## Si dangling bond (backed by three O) with added H near the interface of SiO2 on Si(001) under 1.5% biaxial tension, distance from interface 2 into the amorphous SiO2: 3.6 Å
DFT-r2SCAN results
remark: one site in one model; a lower structure may be missing; the same calculation in HSE06 missed its lab check
H binding energy, E_F at the top of the Si valence band, reference interstitial H 5.2 Å into amorphous SiO2, positive when bound: 2.76 eV
E_bind(H) referenced to H interstitial 5.2 Å deep in a-SiO2, E_F = (E_V + E_C)/2 of Si, positive for binding: 3.02 eV
E_b (>0 bound) vs. interstitial H at 5.2 Å in a-SiO2, E_F = E_CBM(Si): 3.27 eV